At the SCAN+rVV10 level, Sn3PbO8 (space group Immm) (on the lattice of Mo3PbO8) shows a calculated direct band gap of 0.712 eV.

At the GGA-PBEsol level, Cu₂InBi₂ (space group P2₁/m) (remark: doubtful) shows an electronic density of states near the Fermi level (within about 0.2 eV) of 0.372 states/eV per atom.

According to CHGNet 0.3.0 (machine-learned potential), Tl₂MnFCl₃ (space group Immm) (remark: not the ground state) has a mean atomic volume of 26.5 Å^3/atom.

At the TASK level, C₂F₆Hg₂O₆S₂ (space group P1̄) (under an applied pressure of 1.5 GPa) shows a calculated direct band gap of 4.565 eV.

According to HSE12s, Ca₂LiIn₃Al₄ (space group P4̄m2) has a calculated band gap Eg of 0.00 eV.

According to r²SCAN, gamma-Si3N4 (space group Fd-3m) (-1.6% uniaxial strain along [110]) (remark: doubtful: the differences between the cells may be largely numerical noise or rounding) has an average electron effective mass of 0.38 m₀. In experiments on Si3N4 (amorphous), the electron mass is 0.5 m_e (film, approximate value).

According to GGA-PBEsol, RhPt₈ (space group I4/mmm) (ε_[001] = +0.75%, uniaxial) has a calculated band gap Eg of 0.00 eV.

At the GGA-PBEsol level, Mg₂AgGaSeO₃ (space group Cm) shows a compression modulus of 87 GPa.

According to GGA-PBEsol, NbTa₂W₈ (space group C2/m) has an E_form of -0.08 eV/atom.

According to r²SCAN, Ta₄VW (space group C2/m) (sheared by +0.75% between the [010] and [001] axes) has an electronic density of states near the Fermi level (within about 0.2 eV) of 1.186 states/eV per atom, a strain-induced change in total energy of 0.254 meV/atom and a shear stress σs of 0.548 GPa.

At the PET-OMat-S (machine-learned potential) level, Mg₂FeCu₃ (space group R3̄m) (remark: not the ground state) shows a mean atomic volume of 14.6 Å^3/atom.

At the OFR2 level, Cr₂B₃ (space group Cmcm) (sheared by +2.4% between the [100] and [001] axes) shows a calculated band gap Eg of 0.00 eV.

According to MACE-MPA-0 (machine-learned potential), Sr2Au3Ag4 (space group Fmmm) (-1.5% uniaxial strain along [001]) has a mean atomic volume of 22.3 Å^3/atom.

At the MS2 level, Pd3In (space group Fm-3m) shows a mean atomic volume of 15.8 Å^3/atom.

According to EAM (force field), AgAl₄ (space group R3̄m) (ε_[11̄00] = -2.4%, uniaxial) has a mean atomic volume of 16.5 Å^3/atom.

According to GGA-PBEsol, Ir₄Fe (space group R3̄m) (remark: doubtful: two programs disagree under PBEsol) has an electronic density of states near the Fermi level (within about 0.2 eV) of 1.017 states/eV per atom and a largest on-site spin moment of 2.386 μB.

According to HSE, TiMo₂TaTe₈ (space group P6̄m2) (remark: doubtful: it includes the strain energy of another functional's geometry) has an E_form of -0.44 eV/atom.

According to r²SCAN, ε-FeSi ((110) plane strained biaxially by -4.5%) (remark: doubtful: two programs disagree under PBEsol) has a 589 nm reflectivity of 47.98 %, a real part of the complex refractive index at 589 nm of 4.316, an extinction coefficient k at 589 nm of 2.219 and a real part of the complex refractive index at 193 nm of 2.946.

At the PET-OMat-S+D3(BJ) (machine-learned potential) level, Mg2SbAs3 (space group Cmc21) shows a mean atomic volume of 27.2 Å^3/atom.

According to GGA-PBEsol, NiO (space group R-3m) (+1.5% uniaxial strain along [1-100], other dimensions held) has a largest on-site spin moment of 1.298 μB, a strain-induced change in total energy of 1.916 meV/atom and a σ (uniaxial, tension positive) of 4.651 GPa. As measured, unstrained NiO (rhombohedral, R-3m) has an ordered moment of 2 μB (for Ni, neutron diffraction).

At the PET-OMat-S (machine-learned potential) level, PtAu₄Cu₃ (space group Pmmm) shows a VRH shear modulus G of 31.81 GPa, a Young's modulus E in the Hill approximation of 89.02 GPa, a Poisson's ratio (Hill) of 0.399, a longitudinal sound speed in the polycrystalline material of 3.470 km s⁻¹, a vt (polycrystal) of 1.421 km s⁻¹ and a Debye temperature ΘD from the average sound velocity of 192.2 K.

At the r2SCAN+D3(BJ) level, AsGaSe₂Te (space group R3m) (under an applied pressure of 8 GPa) shows a lattice parameter a of 3.704 angstrom, a cell length c of 52.83 angstrom, a density of 6.829 g/cc, an avg. NN distance rNN of 2.616 angstrom and a mean bond length between the As site and its 6 nearest neighbours of 2.682 angstrom.

At the GGA-PBEsol level, VMo₂NbSe₈ (space group P2/m) shows a mean atomic volume of 19.1 Å^3/atom.

According to DFT-LDA, TiMn₂Fe₅ (space group I4/mmm) (under an applied pressure of 5 GPa) (remark: doubtful) has a mean atomic volume of 10.2 Å^3/atom.

According to r²SCAN, Ag₂InGaGeO₆ (space group C2) has a threshold energy for strong absorption (10 per micrometer) of 3.939 eV, a 589 nm reflectivity of 12.74 %, a real part of the complex refractive index at 589 nm of 2.110, an extinction coefficient k at 589 nm of 0.003, a real part of the complex refractive index at 193 nm of 1.755 and an extinction coefficient k at 193 nm of 0.910.

According to SevenNet-0 (machine-learned potential), Sn2SiGe2 (space group R3m) has a compression modulus of 44 GPa.

According to BLYP, Zr₂TiCN₂ (space group P3m1) has an electronic density of states near the Fermi level (within about 0.2 eV) of 0.338 states/eV per atom.

At the PET-MAD-S 1.6 (machine-learned potential) level, HfZr₃Ti₃Ga (space group P3m1) shows a mean atomic volume of 19.9 Å^3/atom.

According to HSE, BeSnPSb (space group Cc) has an E_form of -0.14 eV/atom.

According to r2SCAN+rVV10, SnPtS₃Te (space group P3m1) (ε_[112̄0] = +0.8%, uniaxial) has a mean lateral strain ε_lat of -0.288 %.

According to DD-r2SCANH, AuS₂Cl (space group C222₁) (remark: doubtful: the k-points may have missed a band edge, or a crossing of bands) has a calculated band gap Eg of 1.88 eV.

According to r2SCAN+rVV10, ordered CdS₀.₂₅Se₀.₇₅ (space group P3m1) has a compression modulus of 55 GPa.